Simulation summary

compound & system & functional & remark & defect-induced initial-state O 1s core-level shift for one atom 3.1 Å from the defect center [eV] & defect-induced initial-state Zr 3d core-level shift for one atom 3.1 Å from the defect center [eV] \\
\hline
TiN(111)/orthorhombic Hf$_{0.5}$Zr$_{0.5}$O$_{2}$/TiN(111) stack with 5.6 additional O atoms per nm² & N on O's site (1.3 Å outside the electrode's outer plane that the polarization points away from; nearest its centre are N at 0.0 Å, Ti at 2.1 Å and Ti at 2.1 Å) in a stack & PBEsol on r²SCAN geometries & atoms' shifts narrowly missed their lab check; one small model of the interface; the oxide has a head-to-head domain wall & -0.06 & 0.00 \\